We ran r2SCAN+U on perovskite-type CdVO$_3$ and found that its formation energy is -2.02 eV/atom. We ran r2SCAN on Ta3Mo3N4 (P4mm) and found that its formation energy is -0.86 eV/atom.